Computed values

According to r2SCAN, As on O's site in cubic Sc2O3 in Ia-3 has a distance from the As atom to its nearest neighbour, O (charge +7) of 1.80 Å and a displacement of the As atom from the lattice site (charge +7) of 1.88 Å.

According to DD-RSH-CAM, As on La's site in rhombohedral LaAlO3 in R-3c has a distance from the As atom to its nearest neighbour, O (charge +2) of 1.76 Å, a displacement of the As atom from the lattice site (charge +2) of 1.20 Å, a distance from the As atom to its nearest neighbour, O (charge 0) of 1.83 Å, a displacement of the As atom from the lattice site (charge 0) of 0.77 Å, a distance from the As atom to its nearest neighbour, O (charge -1) of 1.87 Å and a displacement of the As atom from the lattice site (charge -1) of 0.45 Å.